We ran r2SCAN+rVV10//rev-vdW-DF2 on the reaction CH2CHCH* + O* → CHCHCH* + OH* on Pt(111) (remark: not checked against measurements) and found that its ΔE of reaction with adsorbates at infinite separation is 0.14 eV. We ran ωB97M-V//r2SCAN+rVV10 on the ligand transfer F* + SiCl4 → Cl* + SiFCl3, which hands Cl to a top Zr atom (originally bonded to 5 F and 3 O; already with 1 Cl in place of as many F) on F-covered monoclinic ZrO₂(-111), 18.0 F atoms/nm² (in-plane supercell area: 1.33 nm2) (remark: not checked against measurements; the product has a lower form; the starting surface has a lower form; the surface is metastable, as it has a lower form) and found that its energy of reaction between the separated reactants and the separated products is 1.19 eV and its desorption energy (E_des) of the gas-phase product is 1.07 eV. We ran optB88-vdW//rev-vdW-DF2 on the reaction Al(N(CH3)2)(MeCp)* → Al(N(CH3)2)* + (MeCp)* on Al-terminated D023-ZrAl3(110) (remark: this method puts whole depositions too far uphill) and found that its ΔE of reaction with adsorbates at infinite separation is 0.45 eV. When the reaction NiCl2* + SiH3* → NiCl* + SiH3Cl* on Ni/Si-terminated NiSi(010) (axes b < a < c) is calculated with rev-vdW-DF2 (remark: this method puts whole depositions too far uphill; a pose with a barely broken bond is lower), the ΔE of reaction with adsorbates at infinite separation is -0.02 eV. When the reaction Bi (second layer) + Si (top layer) → Bi (top layer) + Si (second layer) (direct exchange between the top two layers; the two bonded atoms swap places directly, with no adatom or vacancy to help) on clean Si(001)-2×1 (2.36 nm² cell) is calculated with RPBE//r2SCAN+rVV10 (remark: not checked against measurements), the reaction energy, E(products) − E(reactants) is -1.49 eV. We ran HSE06-D3(BJ)//r2SCAN+rVV10 on the ligand transfer F* + AlCl(CH3)2 → CH3* + AlFCl(CH3), which hands CH3 to a top La atom (originally bonded to 9 F; already with 2 CH3 in place of as many F) on LaF₃ (0001) (in-plane supercell area: 1.33 nm2) (remark: not checked against measurements; the ligand ends on another atom) and found that its energy of reaction between the separated reactants and the separated products is 1.00 eV and its desorption energy (E_des) of the gas-phase product is 2.11 eV. We ran RPBE//rev-vdW-DF2 on the reaction Rh(EtCp)(cod)* + O* → Rh(EtCp)* + cyclo[CH(O)CH2CH2CHCHCH2CH2CH]* on Rh(100) (cod: 1,5-cyclooctadiene) (remark: this method puts whole depositions too far uphill; an adsorbed state has a lower form, perhaps behind a barrier) and found that its ΔE of reaction with adsorbates at infinite separation is -0.90 eV. When the surface reaction CH₃OH_ads → CH₃O_ads + H_ads on Ir(211) with 9.1 × 10¹⁴ cm⁻² of preadsorbed CO (periodic surface cell of 1.09 square nanometres) is calculated with r2SCAN+rVV10//rev-vdW-DF2 (remark: not checked against measurements), the ΔE of reaction with adsorbates at infinite separation is 0.38 eV. When the surface dissociation step CH₃C(CH₃)C(CH₃)CH₃* + * → CH₃C(CH₂)C(CH₃)CH₃* + H* on Al/Ru-terminated RuAl(110) is calculated with optB88-vdW//rev-vdW-DF2 (remark: not checked against measurements), the ΔE of reaction with adsorbates at infinite separation is -0.45 eV. We ran rev-vdW-DF2 on the reaction HCl* → Cl* + H* on Ru/Si-terminated CsCl-type RuSi(110) precovered with 3.1 Cl per nm² (periodic surface cell of 0.97 square nanometres) (remark: not checked against measurements; an adsorbed state may be short-lived) and found that its ΔE of reaction with adsorbates at infinite separation is -0.95 eV. We ran RPBE//rev-vdW-DF2 on the cleavage of CH₂C* into CHC* and H* on Al/Cu-terminated η2-CuAl(001) (setting with b shortest and a longest) (remark: not checked against measurements) and found that its ΔE of reaction with adsorbates at infinite separation is 0.63 eV. When N2H4* → NH2NH* + H* on Mo(110) precovered with 2.7 N(CH3)2/nm² (supercell area of 1.12 nm²) is calculated with optB88-vdW//rev-vdW-DF2 (remark: not checked against measurements), the ΔE of reaction with adsorbates at infinite separation is -1.45 eV.